First-principles data

## ferroelectric lithium tantalate, Ba_Li defect, with the pure elements as reservoirs
HSE06 results
remark: a lower state may be missing; not checked against measurements
formation energy with Fermi level in mid gap: 0.17 eV
most stable charge with Fermi level in mid gap: 1 e
formation energy with Fermi level at valence band top (charge +1): -2.54 eV

## substrate-free HfO2 film 8 cation layers thick, cut parallel to the (011) plane of the non-polar Pbcn crystal, indexed on a 4.9 × 5.7 × 5.2 Å cell, with 2 H2O taken up on each face per 38 Å² cell
one-shot HSE06 on r2SCAN+rVV10 orbitals and geometries results
remark: this method missed its lab check; sensitive to the arrangement of H; the k-mesh can miss a band edge
ionisation energy (from the bulk band edge, face with the higher vacuum level): 8.32 eV
ionisation energy (from the bulk band edge, face with the lower vacuum level): 8.29 eV

## reaction Ru(CH2CHCHCH2)(PhEt)* → Ru(cyclo[C(CHCH3)CHCHCHCHCH])(CH2CHCHCH2)* + H* on Ru(0001) precovered with 7.5 NH per nm², 1.59 nm² cell, PhEt: ethylbenzene
r2SCAN+rVV10//rev-vdW-DF2 results
remark: the same calculation in rev-vdW-DF2 missed its lab check on clean surfaces' barriers; the layer has a lower arrangement that the search missed
energy of the transition state relative to the gas-phase reactant: -1.55 eV
energy of the transition state less that on the clean surface, both relative to the gas: 1.89 eV

## polar o-ZrO2 co-doped on the cation sublattice with Ge (6.25%) and Ti (6.25%), stress-free, one quasi-random Zr28Ge2Ti2O64 cell
r2SCAN+rVV10 results
remark: not checked against measurements; the polar phase is strongly distorted
mean optical permittivity: 5.05

## amorphous multicomponent oxide with In, Ga and Zn cations in a mole ratio of 3:1:2, In atom (neighbours O at 2.10, 2.20, 2.23, 2.24 and 2.25 Å; H at 1.96 Å; nearest metal Zn at 3.08 Å; 1.96 Å from the defect) at an O vacancy with one H 4.4 Å away (charge -1; as H on metal; the missing O was bonded to 3 In; the metals nearest to the vacant site are In at 1.5 Å, In at 2.2 Å, Ga at 2.5 Å, In at 2.7 Å and In at 3.5 Å)
LAK ΔSCF on r2SCAN geometries results
remark: not checked against measurements; a learned potential made the glass; it may ionize in a larger cell; metals trap two of the electrons, and in HSE06 such forms are almost never as stable as charge +1; includes a lasting rearrangement of the glass; without the cell's charged background, about 0.2 eV higher per unit of positive charge
core-level In 3d binding-energy shift (relative to its element's mean in the defect-free film): -0.07 eV

## Ruddlesden-Popper-type Sr5Ti4O13 with barium substituting for 1 of the strontium atoms in 2 formula units, stress-free, space group C2, the ideal Ruddlesden-Popper cell's axes a ≤ b, single domain at 0 K and fixed strain
LDA results
remark: the same calculation in r2SCAN+rVV10 missed its lab check; functionals disagree on whether it's polar
permittivity between fields of ±1 MV/cm (along a): 161
polarization induced by 1 MV/cm (along a): 14.13 μC/cm²
energy density stored at 1 MV/cm (along a): 5.23 J/cm³

## H3O⁺-assisted cleavage of the Si–N bond by HF in water for the SiF3-N(CH3)SiH3 cluster model of SiCN, 3 further explicit waters, etchant at 1 mol/L, its parts already together, associative path
ωB97M-V/C-PCM//B3LYP-D4 results
remark: this method missed its lab check; no saddle was found, so a constrained structure stands in for it
Gibbs energy of the third transition state relative to the separated reactants (Si-N breaks, 25 °C): 12.2 kJ/mol

## monoclinic ZrO2 (P21/c), Os on Zr's site, charge +3, spin 1/2, about C1 symmetry, nucleus: Zr with 7 O at 2.04 to 2.30 Å, 3.48 Å from the atom with the most spin
DD-PBE0 on HSE06 geometries results
remark: hardly checked against measurements for such a metal; the isotropic part is numerically unsure by about 3 MHz; the isotropic part lacks core polarization
isotropic ⁹¹Zr hyperfine coupling a: -12.0 MHz

## SiO2/4H-SiC structure with polar interfaces, C atom (bonded to 3 Si at 1.78 Å; 2.0 Å from the defect's centre; 3.2 Å into the 4H-SiC from the interface at the C face (000-1) of 4H-SiC) at a Si vacancy (charge -3; spin moment 1 μB; 3.8 Å into the 4H-SiC from the interface at the C face (000-1) of 4H-SiC) in a stack
PBEsol ΔSCF on HSE06 geometries results
remark: atoms' shifts narrowly missed their lab check; one small model of the interface; the mean of any spin-split line
core-level C 1s binding-energy shift (relative to the mean line inside the 4H-SiC without the defect): -2.84 eV

## amorphous multicomponent oxide with In, Ga and Zn cations in a mole ratio of 10:1:1, In atom (bonded to 6 O; 3.81 Å from the defect) at interstitial H (charge +1; as a hydroxyl; nearest metals In at 2.4 Å, In at 2.6 Å, In at 2.7 Å, In at 2.8 Å and In at 3.1 Å)
r2SCAN results
remark: not checked against measurements; a learned potential made the glass; without the cell's charged background, about 0.2 eV higher per unit of positive charge; with the core hole its sign may differ
initial-state In 1s binding-energy shift (relative to its element's mean in the defect-free film): -0.36 eV
initial-state In 1s binding-energy shift (relative to the same atom without the defect): -0.02 eV

## amorphous ZnSnO3, reaction Zn-O + H2O → Zn-OH + H-O of one molecule with one Zn-O bond, at one 2.06 Å bond picked as typical, with the attacked Zn bonded to 5 O, and the leaving O to 2 Sn and 2 Zn at angles of 104°, 109° and 110° to the bond
transition-state theory on r2SCAN+rVV10 results
remark: not checked against measurements; a learned potential made the glass; other bonds change too; may be several orders of magnitude too high; the search is unsure in glasses with a metal; the highest of 2 saddles; the H passes by way of another atom; the energy may include a settling of the glass; a higher saddle may lie on the way; no tunnelling or back reaction
log10 of the rate per bond in s⁻¹ (in equilibrium with the gas at 1 bar, 25 °C): -17.2

## clean GaN(10-10) surface after uptake of 12.2 Cl atoms/nm², 0.99 nm² cell
RPBE//r2SCAN+rVV10 results
remark: a rebuilt layer, which a real surface needn't reach
shift of the vacuum level from the unmodified surface (against the potential deep in the slab): 1.78 eV